First-principles data

PBEsol predicts that TiFe2B4 (space group No. 71) has a net magnetic moment μ of 0.39 Bohr magnetons per atom.
GFN1-xTB (tight binding) predicts that W3ZrS7Te (space group P3m1) (remark: doubtful: it relaxed to a cell whose proportions differ from the given one's by over 8%) has a Hill shear modulus of 32.48 GPa, a modulus of elasticity (Hill average) of 83.20 GPa, a C11 of 170.8 GPa, a C12 of 40.64 GPa and a C13 of 19.03 GPa.
LDA predicts that Ti2Fe2Co2AlGa (space group No. 115) has an electronic density of states near the Fermi level (within about 0.2 eV) of 0.169 states/eV per atom.
DD-RSH-CAM gives Li6UO6 (space group R-3m) (+3% uniaxial strain along [1-100], other dimensions held) a calculated band-gap energy of 6.54 eV.